r2SCAN gives 1T-titanium(IV) selenide [P-3m1, #164] (+1.2% uniaxial strain parallel to [11-20]) a DOS within ~0.2 eV of E<sub>F</sub> of 0.227 states/eV per atom and a mean magnitude of the group velocity on the Fermi surface of 3.136 10⁵ m/s. r2SCAN+SOC predicts that Hf<sub>4</sub>PtPd [P4/mmm, #123] (-1.2% uniaxial strain parallel to [001]) has a DOS within ~0.2 eV of E<sub>F</sub> of 0.523 states/eV per atom, a strain energy of 0.987 meV/atom and a σ (uniaxial, tension positive) of -1.145 GPa. r2SCAN+rVV10 predicts that ZrNiAgAl [P-6m2, #187] has a DOS within ~0.2 eV of E<sub>F</sub> of 0.521 states/eV per atom. LAK gives L12 Pt3Ag [Pm-3m] (+1.6% uniaxial strain along [001], other dimensions held) (remark: doubtful) a DOS within ~0.2 eV of E<sub>F</sub> of 0.962 states/eV per atom. LDA predicts that NiCuSn<sub>4</sub> [P4/mmm, #123] (+3.6% [110]/[001] shear strain) has a DOS within ~0.2 eV of E<sub>F</sub> of 0.360 states/eV per atom and a tangential stress of 0.895 GPa. SOGGA gives PtNiGeSi [Pmm2, #25] a DOS within ~0.2 eV of E<sub>F</sub> of 0.250 states/eV per atom, a mean magnitude of the group velocity on the Fermi surface of 6.217 10⁵ m/s, a Hill-averaged shear modulus G<sub>H</sub> of 60.47 GPa, a Young's modulus E in the Hill approximation of 163.4 GPa, a Poisson's ratio (Hill) of 0.351 and a polycrystalline longitudinal sound velocity of 4.909 km/s. MGGAC predicts that copper selenophosphate [P-43m, #215] (+1% equibiaxial strain in (001), other strain components zero) has a DOS within ~0.2 eV of E<sub>F</sub> of 0.294 states/eV per atom. HSE03 predicts that Ca<sub>2</sub>Sn<sub>2</sub>AsP [P4mm, #99] has a DOS within ~0.2 eV of E<sub>F</sub> of 0.211 states/eV per atom. PBEsol gives In<sub>2</sub>Sb [P6<sub>3</sub>/mmc, #194] (remark: doubtful) a DOS within ~0.2 eV of E<sub>F</sub> of 0.344 states/eV per atom. r2SCAN gives AgHfZn<sub>4</sub> [P6/mmm, #191] (fixed MgHfZn<sub>4</sub> cell) a DOS within ~0.2 eV of E<sub>F</sub> of 0.379 states/eV per atom, a Drude plasma energy ħω_p averaged over directions of 5.689 eV, a bare in-plane plasma frequency ω<sub>p</sub>,ab of 5.144 eV, a ħω_p,c of 6.646 eV, a bulk resistivity × MFP, directional mean of 11.84 10⁻¹⁶ Ω m² and a (ρλ)_ab of 13.83 10⁻¹⁶ Ω m². LDA gives HfZrSe3Te [P3m1] a DOS within ~0.2 eV of E<sub>F</sub> of 0.218 states/eV per atom. LAK predicts that Mo<sub>2</sub>CP [P6<sub>3</sub>/mmc, #194] has a DOS within ~0.2 eV of E<sub>F</sub> of 0.722 states/eV per atom. optB88-vdW gives W<sub>5</sub>Mo<sub>4</sub> [I4/mmm, #139] (biaxially strained by -3% in the (100) plane) a DOS within ~0.2 eV of E<sub>F</sub> of 0.558 states/eV per atom. r2SCAN predicts that YNi<sub>2</sub> [Fd-3m, #227] (calculated on the CmNi2 crystal lattice) has a DOS within ~0.2 eV of E<sub>F</sub> of 0.505 states/eV per atom and a maximum local spin moment of 0.000 μ_B. PBEsol predicts that NaRhCl6 [R-3] has a DOS within ~0.2 eV of E<sub>F</sub> of 0.893 states/eV per atom, a Hill-averaged shear modulus G<sub>H</sub> of 6.87 GPa, a Young's modulus E in the Hill approximation of 18.66 GPa, a C<sub>11</sub> of 33.20 GPa, a C<sub>12</sub> of 16.27 GPa and a C<sub>13</sub> of 15.16 GPa. HSE06 predicts that β-CoGa (at a pressure of 6 GPa) has a DOS within ~0.2 eV of E<sub>F</sub> of 0.263 states/eV per atom and a mean magnitude of the group velocity on the Fermi surface of 6.206 10⁵ m/s. HSE06 predicts that HfCuGe [P63/mmc] has a DOS within ~0.2 eV of E<sub>F</sub> of 0.283 states/eV per atom. PBEsol gives VSi<sub>2</sub>C<sub>3</sub> [P3m1, #156] a DOS within ~0.2 eV of E<sub>F</sub> of 0.466 states/eV per atom, a degree of spin polarisation around E<sub>F</sub> of -3.25 %, a Hill-averaged shear modulus G<sub>H</sub> of 115.4 GPa, a Young's modulus E in the Hill approximation of 292.8 GPa, a C<sub>11</sub> of 429.7 GPa and a C<sub>12</sub> of 125.4 GPa. HSE06 gives zirconium monoarsenide [P6<sub>3</sub>/mmc, #194] (relaxed from the NiAs structure type) a DOS within ~0.2 eV of E<sub>F</sub> of 0.470 states/eV per atom and a mean magnitude of the group velocity on the Fermi surface of 4.812 10⁵ m/s. rVV10+SOC predicts that WSn<sub>2</sub>S<sub>2</sub>Se<sub>4</sub> [P3m1, #156] has a DOS within ~0.2 eV of E<sub>F</sub> of 0.284 states/eV per atom. optB86b-vdW gives Ta3Nb4 [I4/mmm] (-0.75% biaxial strain in the (110) plane) a DOS within ~0.2 eV of E<sub>F</sub> of 1.510 states/eV per atom. LDA gives CoCu<sub>5</sub> [P4/mmm, #123] (fixed CoPt<sub>5</sub> cell) a DOS within ~0.2 eV of E<sub>F</sub> of 0.794 states/eV per atom, a degree of spin polarisation around E<sub>F</sub> of -56.32 % and a maximum local spin moment of 1.773 μ_B. TM predicts that La<sub>2</sub>NiN<sub>2</sub> [I4/mmm, #139] has a DOS within ~0.2 eV of E<sub>F</sub> of 0.255 states/eV per atom. vdW-DF3-opt1 predicts that NbRh<sub>2</sub>Al [Fm-3m, #225] has a DOS within ~0.2 eV of E<sub>F</sub> of 1.274 states/eV per atom and a mean magnitude of the group velocity on the Fermi surface of 2.122 10⁵ m/s.